1. Sr₂Zn₃Al₄Si [P-4m2]: r²SCAN CIE 1976 lightness 80, color coordinate a* 2, b* -2, chroma in the CIE L*a*b* colour space 3
2. LaAgSnSe₃ [Cmcm]: HSE computed E_g (direct) 2.16 eV, computed fundamental gap including spin–orbit effects 1.63 eV, computed spin-orbit-corrected direct band-gap energy 2.10 eV